Calculated properties

* sinoite (disilicon dinitride oxide), B_Si-N_O complex, charge -1, spin 1/2, about C1 symmetry, nucleus: N with 1 B at 1.60 Å and 2 Si at 1.71 Å, 2.52 Å from the atom with the most spin: DFT-HSE06 isotropic ¹⁴N hyperfine coupling a 5.55 MHz, axial ¹⁴N hyperfine coupling b (A∥ = a + 2b) 2.13 MHz, quadrupole coupling eQVzz/h of ¹⁴N -2.35 MHz, field-gradient asymmetry η 0.30, net spin on the atom (in its Voronoi cell) 0.035 electrons, net s spin on the atom (in its PAW sphere) 0.002 electrons
* GaN (0001) slab carrying 0.75 Cl per top Ga, ligand transfer Cl* + HCOOH → HCOO* + HCl, which hands HCOO to a top Ga atom (originally bonded to 3 N and 2 Cl), surface area of 1.05 nm² per cell: r²SCAN+rVV10 (remark: the polar slab has an unscreened field) O-Ga distance at the transition state (a bond that the reaction forms) 1.81 Å, H-Cl distance at the transition state (a bond that the reaction forms) 1.36 Å, H-O distance at the transition state (a bond that the reaction breaks) 2.14 Å, Cl-Ga distance at the transition state (a bond that the reaction breaks, shorter of two) 2.32 Å, Cl-Ga distance at the transition state (a bond that the reaction breaks, longer of two) 3.73 Å, lower bound on the transition state's imaginary frequency 478 cm-1
* single Cs atom on a suspended 1T-PtSe2 monolayer containing a single Pt vacancy: r²SCAN+rVV10 (remark: this method missed its lab check) energy relative to the free atom (at the transition state for passing through) -0.56 eV, energy relative to bulk Cs (at the transition state for passing through) 0.22 eV, energy relative to an adatom on the pristine sheet (at the transition state for passing through) 1.66 eV
* Ta2C in P-3m1, N trapped at a vacancy of Ta, N next to 5 Ta and 1 C, host C displaced off the lattice sites, including the vacancy's formation, N taken from N2 gas, removed Ta referred to the pure element: PBEsol on rescaled r²SCAN geometries (remark: not checked against measurements) solution energy (without zero-point energy) 2.87 eV, solution energy (with zero-point energy from r2SCAN) 2.91 eV
* CH3C(CH3)NCCH3(ads) on Ni2Al3(10-11) with Al termination: rev-vdW-DF2 shortest bond from adsorbate C to surface Al 2.03 Å, shortest bond from adsorbate N to surface Al 1.99 Å, longest C-C bond length within the adsorbate 1.52 Å, longest C-N bond length within the adsorbate 1.47 Å
* isolated Bi adatom at the B-type step (triangular microfacet) on Ti(0001): DFT-PBEsol (remark: the same calculation in r2SCAN+rVV10 missed its lab check on barriers; the program warned about an electronic state) hopping barrier on the upper terrace 0.049 eV, barrier for descending the step by a hop, from its upper edge 0.928 eV, Ehrlich-Schwoebel barrier by a hop (descent saddle less terrace saddle) 0.933 eV, barrier for descending the step by exchange, from its upper edge 0.023 eV, Ehrlich-Schwoebel barrier by exchange (descent saddle less terrace saddle) 0.028 eV
* diamond cubic silicon, Cl_i defect, charge 0, spin 1/2, about C2 symmetry, nucleus: Si with 4 Si at 2.30 to 2.38 Å, 2.37 Å from the atom with the most spin, mean of 2 alike: DFT-HSE06 (remark: the cell is far too small for this state; sensitive to the k-mesh; the isotropic part lacks core polarization) principal ²⁹Si hyperfine value (smallest in size) -18.1 MHz, principal ²⁹Si hyperfine value (middle in size) -18.3 MHz, principal ²⁹Si hyperfine value (largest in size) -21.2 MHz
* clean InP(111)A-2×2, neutral Sb atom on P's site, 1.80 nm² cell: RPBE//r²SCAN+rVV10 (remark: r2SCAN+rVV10 missed its lab check) segregation energy from the sixth atomic layer to the second atomic layer (a fourfold site) (negative if favourable) -0.26 eV, segregation energy from the sixth atomic layer to the second atomic layer (a threefold site) (negative if favourable) -0.67 eV, segregation energy from the sixth atomic layer to the fourth atomic layer (negative if favourable) -0.13 eV
* m-hafnium oxide, Ba_Hf-V_O complex, charge -2, on the O site with 3 Hf at 2.04 to 2.14 Å, atom: Ba with 8 O at 2.39 to 3.37 Å, part of the defect: HSE06 ΔSCF on r²SCAN geometries (remark: such values missed their lab check, which had only other elements) core-level Ba 3d binding-energy shift (relative to Ba on Hf's site at charge -2) 0.01 eV
* OsAl in Pm-3m, Pt diffusing by the vacancy mechanism, at an Al lattice site with a paired Al vacancy, rich limits bounded by the pure elements or by spontaneously forming vacancies, no competing compounds included: DFT-r2SCAN (remark: this method missed its lab check; a lower, disordered structure isn't counted; an upper bound; diffusion in real samples may be far faster) activation energy of diffusion with equilibrium vacancies (Os-rich) 5.88 eV, activation energy of diffusion with equilibrium vacancies (Al-rich) 6.77 eV
* Ga2O3 with an amorphous structure, Ga atom (bonded to 5 O; to 6 O without the defect; 2.27 Å from the defect) at interstitial H (charge -1; as a hydroxyl; nearest metals Ga at 2.3 Å, Ga at 2.3 Å, Ga at 2.4 Å, Ga at 2.5 Å and Ga at 2.9 Å): DFT-r2SCAN (remark: not checked against measurements; a learned potential made the glass; metals trap two of the electrons; includes a lasting rearrangement of the glass; without the cell's charged background, about 0.2 eV higher per unit of positive charge; with the core hole its sign may differ) initial-state Ga 1s binding-energy shift (relative to its element's mean in the defect-free film) 0.24 eV, initial-state Ga 1s binding-energy shift (relative to the same atom without the defect) 0.27 eV
* rhodium silicide in Pnma, Cr diffusing by the vacancy mechanism, Rh-site species + V_Rh pair, cell setting b < a < c, chemical-potential range cut off by elemental precipitation or spontaneous vacancies, stability against other compounds not imposed: PBEsol on r²SCAN geometries (remark: the same calculation in r2SCAN missed its lab check; an upper bound; diffusion in real samples may be far faster) activation energy of diffusion with equilibrium vacancies (Rh-rich) 5.67 eV, activation energy of diffusion with equilibrium vacancies (Si-rich) 3.90 eV
* hydroxylated (101) face of α-cristobalite SiO2 with 4.9 OH nm⁻² present as single silanols, band of the O-H stretch of OH bonded to Hf (the 2nd highest in wavenumber of 3 such; one mode per cell) at the reacting site before the step Hf-O-H* + Ti(OMe)4 → Hf-O-Ti(OMe)3* + MeOH (earlier: HfCl4 binds at O-H and loses Cl as HCl, then H2O replaces the grafted group's Cl with OH, releasing HCl (three times)), in-plane cell area of 1.6 nm²: DFT-PBEsol (remark: not checked against measurements; rough, from few k-points) infrared intensity (per cell, summed over both in-plane directions) 140 km/mol
* normal Si–Si bond carrying an added N atom close to the Si(001)/SiO2 interface, 0.2 Å deep in a-SiO2, measured from interface 2: TASK (remark: one site in one model; the defect moves or rebonds away from this site; the same calculation in HSE06 missed its lab check) transition level above valence band of Si (+1/0) 0.29 eV
* Cl adatom on a freestanding MoSi2N4 monolayer: dielectric-dependent range-separated hybrid r²SCAN (remark: a charge is only barely stable; such values missed their lab check) transition level above valence band (+1/0) 0.15 eV, transition level below conduction band (+1/0) 2.70 eV, transition level relative to the vacuum level (+1/0) -5.88 eV
* Ga-Zn-O in the amorphous phase (Ga:Zn at. ratio 1:2), O atom (bonded to 1 Ga and 2 Zn; 3.19 Å from the defect) at an O vacancy with one H 2.6 Å away (charge -1; as H on metal; the missing O was bonded to 4 Zn; the metals nearest to the vacant site are Zn at 1.5 Å, Zn at 1.6 Å, Zn at 1.8 Å, Zn at 2.1 Å and Zn at 3.5 Å): LAK on r²SCAN geometries (remark: such values missed their lab check; a learned potential made the glass; metals trap two of the electrons, and in HSE06 such forms are almost never as stable as charge +1) quadrupole coupling C_Q of ¹⁷O 4.84 MHz
* gas-phase dissociative electron attachment e⁻ + ScEt3 → ScEt2⁻ + C2H5: PBE0-D3(BJ)//ωB97X-D3(BJ) (remark: not checked against measurements) thermochemical threshold energy at 0 K 2.10 eV
* amorphous In-Ga-Zn oxide (In:Ga:Zn = 1:2:1), O atom (bonded to 1 In and 3 Zn; 2.92 Å from the defect) at an O vacancy holding two H (charge 0; as two H on metals; the missing O was bonded to 2 In, 1 Ga and 1 Zn; nearest metals Zn at 2.1 Å, In at 2.2 Å, Ga at 2.3 Å, In at 2.4 Å and In at 3.3 Å): DFT-r2SCAN (remark: not checked against measurements; a learned potential made the glass; with the core hole its sign may differ) initial-state O 1s binding-energy shift (relative to its element's mean in the defect-free film) 0.30 eV, initial-state O 1s binding-energy shift (relative to the same atom without the defect) -0.06 eV
* a shorted capacitor of wurtzite Al0.67Sc0.33N (0001) between Ti-ended TiN(111) electrodes, 8 cation planes thick, ordered alloy with zigzag chains of the rarer cation, rock-salt TiN strained to fit the film, abrupt single-domain model, with Hf in place of all the outermost cations at its top interface, polarized toward the top interface, planes counted from the interface that the polarization points away from: r²SCAN+rVV10 (remark: not checked against measurements; the electrode is strained by up to 5.6%) out-of-plane polar cation-anion offset in cation plane 1 0.61 Å, out-of-plane polar cation-anion offset in cation plane 2 0.50 Å, out-of-plane polar cation-anion offset in cation plane 3 0.51 Å, out-of-plane polar cation-anion offset in cation plane 4 0.52 Å, out-of-plane polar cation-anion offset in cation plane 5 0.52 Å, out-of-plane polar cation-anion offset in cation plane 6 0.50 Å
* wurtzite ZnO in P63mc, Ir on Zn's site, charge +2, spin 1/2, about Cs symmetry, nucleus: O with 3 Zn at 2.01 to 2.03 Å and 1 Ir at 2.07 Å, 2.07 Å from the atom with the most spin: r²SCAN on HSE06 geometries (remark: sensitive to the k-mesh; rough, as it's sensitive to the k-mesh; in a test radical the isotropic part was over 25% off the all-electron value) isotropic ¹⁷O hyperfine coupling a -3.08 MHz, axial ¹⁷O hyperfine coupling b (A∥ = a + 2b) -1.82 MHz
* diffusion of the interstitial Cu in bulk WC-type TaN: DFT-r2SCAN (remark: not checked against measurements; a path might leave an antisite behind) migration barrier 4.32 eV
* two-step thermal ALD of Cu on Cu(111), with a [CuI]3 dose followed by a H2 dose, doses: 10 Pa for 2 s then 100 Pa for 10 s, with 5 s purges: a mean-field microkinetic model on optB88-vdW//rev-vdW-DF2 (worse than guessing on published processes) (remark: this model missed its lab check; growth may be false or begin too cold, as the functionals may put it too far downhill; no growth of Cu) net Cu growth per cycle (100 °C) 0.00 atoms/nm², net Cu growth per cycle (200 °C) 0.012 atoms/nm²
* hydroxylated rutile SnO2(110) with 4.7 on-top OH and 4.7 bridging OH per square nanometre, reaction O-H* + O-GaEt2* → (O)2GaEt* + C2H6 (later ligand exchange; following O-H* + GaEt3 → O-GaEt2* + C2H6; the grafted Ga is bonded to one O and one OH of the surface), A = 1.29 nm² per surface cell: r²SCAN+rVV10 (remark: not checked against measurements; sensitive to the slab's thickness) reaction energy (to the separated products, at the best site found) 0.21 eV
* amorphous InGaZnO4 slab bearing 6.9 OH per square nanometer of surface, band of the Ga-O stretch of O bonded to Ga and Mo (mixed with the Mo-O stretch of O bonded to Ga and Mo; one mode per cell) at the reacting site before the step O-MoO2Cl* + H2O → O-MoO2(OH)* + HCl (earlier: MoO2Cl2 binds at O-H and loses Cl as HCl), in-plane cell area of 1.2 nm²: DFT-PBEsol (remark: not checked against measurements; one small patch, and a learned potential made the glass; less sure, as it couples to atoms that were held) infrared intensity (per cell, field normal to the surface) 5.7 km/mol
* amorphous In-Zn oxide (In:Zn = 1:1), nearest metal to an H on metal at interstitial H (charge -1): r²SCAN ΔSCF (remark: not checked against measurements; a learned potential made the glass; some sites may ionize in a larger cell; some sites include a lasting rearrangement of the glass; most sites probably have a lower form) scatter (1σ) of the core-level Zn 2p binding-energy shift (over 18 sites where that is Zn) 0.26 eV
* ordered Hf0.5Zr0.5O2 in Pc, Sr_Hf defect, net spin moment: 0 μB for charge 0, 1 μB for charge -1: DD-r²SCAN (remark: one charge is never the lowest (negative U)) transition level above valence band (0/-1) 1.54 eV, transition level below conduction band (0/-1) 4.79 eV
* aqueous cleavage of the Si-O bond of Si(SiH3)3-OH (a cluster model of silicon) by water (helped by H3PO4), 1 M etchant, +3 explicit H2O, direct reaction, no adduct formed: PBE0-D3(BJ)/SMD//B3LYP-D4 (remark: this method missed its lab check) Gibbs energy of the reactant complex relative to the separated reactants (25 °C) 9.6 kJ/mol, Gibbs energy of the transition state relative to the separated reactants (Si-O forms, Si-O breaks and 2 H transfers, 25 °C) 77.5 kJ/mol, Gibbs energy of the product complex relative to the separated reactants (25 °C) 11.9 kJ/mol
* β-Si3N4(0001) with 6.0 NH2 and 6.0 NH per nm², C atom (in C5H5Ni; bonded to H and 2 C; one of 3 alike) of the adsorbed product of the step N-H* + NiCp2 → N-Ni(C5H5)* + CpH, coverage 0.67 per nm²: PBEsol ΔSCF on r²SCAN+rVV10 geometries (remark: not checked against measurements; the product may have lower forms) core-level C 1s binding-energy shift (relative to C bonded to 4 H in gaseous CH4) -3.66 eV
* F_O defect in a-In-Zn-O (In/Zn = 1/2): DD-PBE0 (remark: a learned potential made the glass; not checked against measurements) standard deviation over sites of the reaction energy of filling the O vacancy (from ½F2, charge +2 when empty and +1 when filled, Fermi level at the conduction band minimum) 0.81 eV
* Pt(111) (clean surface), C atom (in C6H18N3Si; bonded to 3 H and N; C-N 1.45 Å) of reacted SiH(NMe2)3 (split into C6H18N3Si (on Pt) and H (on Pt)), surface coverage 0.94 nm⁻²: r²SCAN ΔSCF on r²SCAN+rVV10 geometries (remark: not checked against measurements; other products may be lower) initial-state part of the C 1s shift (relative to C bonded to 3 H and N in gaseous SiH(NMe2)3, after adding the adsorbate-free surface's work function) 1.73 eV
* AlSb (F-43m) with 6.25% of the Sb atoms replaced by Ge (1.1×10²¹ cm⁻³), without spin-orbit coupling, r2SCAN+rVV10 cell size and shape kept as before doping, periodically spaced neutral dopants: TASK on r²SCAN geometries (remark: not checked against measurements) number of free holes per dopant 1
* V2AlC in P63/mmc, interstitial N, most stable site, N next to 3 Al and 2 V: DFT-r2SCAN Bader charge of N -2.29 e, Bader volume of N 13.1 Å³